amorphous Ga-Zn oxide (Ga:Zn = 1:2), O atom (bonded to 2 Ga and 2 Zn; to 1 Ga and 2 Zn without the defect; 2.95 Å from the defect) at interstitial H (charge -1; as H on metal; nearest metals Ga at 1.5 Å, Ga at 2.6 Å, Zn at 2.9 Å, Zn at 3.0 Å and Ga at 3.1 Å) | r2SCAN (remark: not checked against measurements; a learned potential made the glass; usually not the lowest form at this charge; includes a lasting rearrangement of the glass; without the cell's charged background, about 0.2 eV higher per unit of positive charge; with the core hole its sign may differ) | ΔEB(O 1s, initial state) with respect to the pristine-film O average 0.44 eV | initial-state O 1s core-level binding energy shift relative to the same atom in the defect-free structure 0.45 eV
amorphous mixed oxide of indium, gallium and zinc in the atomic proportions 3:2:1, O atom (bonded to 2 In and 2 Ga; to 2 In and 1 Ga without the defect; 2.73 Å from the defect) at interstitial H (charge -1; as H on metal; nearest metals Zn at 1.8 Å, In at 1.8 Å, In at 2.7 Å, Zn at 3.3 Å and Zn at 3.3 Å) | r2SCAN (remark: not checked against measurements; a learned potential made the glass; usually not the lowest form at this charge; without the cell's charged background, about 0.2 eV higher per unit of positive charge; with the core hole its sign may differ) | ΔEB(O 1s, initial state) with respect to the pristine-film O average 0.25 eV | initial-state O 1s core-level binding energy shift relative to the same atom in the defect-free structure 0.19 eV
In-Ga-O in the amorphous phase (In:Ga at. ratio 1:2), O atom (bonded to 2 In and 2 Ga; 3.95 Å from the defect) at an O vacancy (charge +2; the missing O was bonded to 2 In and 2 Ga; nearest metals Ga at 2.3 Å, In at 2.4 Å, Ga at 2.4 Å, In at 2.4 Å and Ga at 3.3 Å) | r2SCAN (remark: not checked against measurements; a learned potential made the glass; without the cell's charged background, about 0.2 eV higher per unit of positive charge; with the core hole its sign may differ) | ΔEB(O 1s, initial state) with respect to the pristine-film O average 0.71 eV | initial-state O 1s core-level binding energy shift relative to the same atom in the defect-free structure 0.07 eV
amorphous mixed oxide of indium, gallium and zinc in the atomic proportions 4:1:1, O atom (bonded to 2 In and 1 Ga; 2.70 Å from the defect) at an O vacancy with one H 2.5 Å away (charge -1; as H on metal; the missing O was bonded to 4 In; the metals nearest to the vacant site are In at 1.9 Å, In at 2.0 Å, In at 2.0 Å, In at 2.4 Å and In at 3.7 Å) | r2SCAN (remark: not checked against measurements; a learned potential made the glass; the structure isn't a minimum in HSE06; it may ionize in a larger cell; metals trap two of the electrons, and in HSE06 such forms are almost never as stable as charge +1; includes a lasting rearrangement of the glass; without the cell's charged background, about 0.2 eV higher per unit of positive charge; with the core hole its sign may differ) | ΔEB(O 1s, initial state) with respect to the pristine-film O average 0.16 eV | initial-state O 1s core-level binding energy shift relative to the same atom in the defect-free structure 0.00 eV
In-Zn-O in the amorphous phase (In:Zn at. ratio 1:3), O atom (bonded to 1 In and 3 Zn; 3.38 Å from the defect) at an O vacancy holding one H (charge +1; as H on metal; the missing O was bonded to 1 In and 3 Zn; nearest metals Zn at 1.8 Å, Zn at 2.0 Å, In at 2.4 Å, Zn at 2.5 Å and Zn at 3.0 Å) | r2SCAN (remark: not checked against measurements; a learned potential made the glass; without the cell's charged background, about 0.2 eV higher per unit of positive charge; with the core hole its sign may differ) | ΔEB(O 1s, initial state) with respect to the pristine-film O average 0.50 eV | initial-state O 1s core-level binding energy shift relative to the same atom in the defect-free structure 0.30 eV
amorphous Ga-Zn oxide (Ga:Zn = 1:1), O atom (bonded to 1 Ga and 2 Zn; 2.82 Å from the defect) at interstitial H (charge -1; as H on metal; nearest metals Zn at 1.6 Å, Zn at 2.2 Å, Zn at 2.4 Å, Zn at 2.8 Å and Ga at 2.8 Å) | r2SCAN (remark: not checked against measurements; a learned potential made the glass; usually not the lowest form at this charge; includes a lasting rearrangement of the glass; without the cell's charged background, about 0.2 eV higher per unit of positive charge; with the core hole its sign may differ) | ΔEB(O 1s, initial state) with respect to the pristine-film O average 0.05 eV | initial-state O 1s core-level binding energy shift relative to the same atom in the defect-free structure 0.06 eV
amorphous mixed oxide of indium, gallium and zinc in the atomic proportions 1:1:2, O atom (bonded to 2 In and 2 Zn; 3.64 Å from the defect) at interstitial H (charge +1; as a hydroxyl; nearest metals Zn at 2.4 Å, Zn at 2.6 Å, Zn at 2.8 Å, Ga at 2.9 Å and In at 3.0 Å) | r2SCAN (remark: not checked against measurements; a learned potential made the glass; includes a lasting rearrangement of the glass; without the cell's charged background, about 0.2 eV higher per unit of positive charge; with the core hole its sign may differ) | ΔEB(O 1s, initial state) with respect to the pristine-film O average -0.26 eV | initial-state O 1s core-level binding energy shift relative to the same atom in the defect-free structure -0.27 eV
amorphous In-Ga oxide (In:Ga = 3:1), O atom (bonded to 2 In and 1 Ga; 2.58 Å from the defect) at interstitial H (charge -1; as H on metal; nearest metals Ga at 1.7 Å, In at 2.3 Å, Ga at 2.9 Å, Ga at 3.2 Å and In at 3.3 Å) | r2SCAN (remark: not checked against measurements; a learned potential made the glass; usually not the lowest form at this charge; without the cell's charged background, about 0.2 eV higher per unit of positive charge; with the core hole its sign may differ) | ΔEB(O 1s, initial state) with respect to the pristine-film O average -0.57 eV | initial-state O 1s core-level binding energy shift relative to the same atom in the defect-free structure -0.14 eV